Calculated properties

* In3SbS6 (P21/m): MACE-MPA-0 (machine-learned potential) lowest optical-branch frequency at the BZ center (negative for an imaginary mode) 15.66 cm^-1
* BaCaAu2 (Fm-3m): PET-MAD-S 1.6 (machine-learned potential) lowest optical-branch frequency at the BZ center (negative for an imaginary mode) 51.17 cm^-1
* BaMnPtO6 (P312): CHGNet 0.3.0 (machine-learned potential) lowest optical-branch frequency at the BZ center (negative for an imaginary mode) 63.23 cm^-1
* trimanganese silicide (Pmmn): DFT-PBEsol (remark: doubtful) lowest optical-branch frequency at the BZ center (negative for an imaginary mode) 102.5 cm^-1
* BaRh4Sn6 (I-42m): DFT-PBEsol lowest optical-branch frequency at the BZ center (negative for an imaginary mode) 61.78 cm^-1
* Ni2CuIn2 (P3m1): SevenNet-0 (machine-learned potential) lowest optical-branch frequency at the BZ center (negative for an imaginary mode) 71.63 cm^-1
* V4Al5 (I4/mmm): DFT-PBEsol lowest optical-branch frequency at the BZ center (negative for an imaginary mode) 167.2 cm^-1
* YZnPS (R-3m): rVV10 lowest optical-branch frequency at the BZ center (negative for an imaginary mode) 40.44 cm^-1
* Pt3Pd7 (C2/m): PET-OMat-S (machine-learned potential) lowest optical-branch frequency at the BZ center (negative for an imaginary mode) 65.04 cm^-1
* ZrSn2S2Se4 (C2/m): rVV10 lowest optical-branch frequency at the BZ center (negative for an imaginary mode) 19.34 cm^-1
* Mg3PdAu (Cmcm): DFT-PBEsol lowest optical-branch frequency at the BZ center (negative for an imaginary mode) 35.11 cm^-1
* Sn2GeS2Se4 (C2/m): rVV10 lowest optical-branch frequency at the BZ center (negative for an imaginary mode) 40.94 cm^-1
* ScZr2In3 (Cmmm): DFT-PBEsol lowest optical-branch frequency at the BZ center (negative for an imaginary mode) 107.0 cm^-1
* LaPdGa (P-62m): PET-OMat-S (machine-learned potential) lowest optical-branch frequency at the BZ center (negative for an imaginary mode) 65.38 cm^-1
* Ti3Au4Al (I4/mmm): DFT-PBEsol lowest optical-branch frequency at the BZ center (negative for an imaginary mode) 46.87 cm^-1
* BaSrRu2O6 (I-42m): MACE-MPA-0 (machine-learned potential) lowest optical-branch frequency at the BZ center (negative for an imaginary mode) -26.45 cm^-1
* CaCuPtGe2 (I-4m2): DFT-PBEsol lowest optical-branch frequency at the BZ center (negative for an imaginary mode) 33.34 cm^-1
* Ti2Co2In (P4/mbm): DFT-PBEsol lowest optical-branch frequency at the BZ center (negative for an imaginary mode) 93.73 cm^-1
* RbK2I3 (Immm): PET-OMat-S (machine-learned potential) lowest optical-branch frequency at the BZ center (negative for an imaginary mode) 37.89 cm^-1
* Co3NiCu3 (I4mm): PET-OMat-S (machine-learned potential) lowest optical-branch frequency at the BZ center (negative for an imaginary mode) 81.79 cm^-1
* GaAl2PSb2 (Cm): DFT-PBEsol lowest optical-branch frequency at the BZ center (negative for an imaginary mode) 58.23 cm^-1
* YAgS2 (P2/m): DFT-PBEsol lowest optical-branch frequency at the BZ center (negative for an imaginary mode) 55.68 cm^-1
* SrReF6 (Fm-3m): SevenNet-0+D3(BJ) (machine-learned potential) lowest optical-branch frequency at the BZ center (negative for an imaginary mode) 39.16 cm^-1
* Mg2CdZnTe4 (R3m): DFT-PBEsol lowest optical-branch frequency at the BZ center (negative for an imaginary mode) 26.04 cm^-1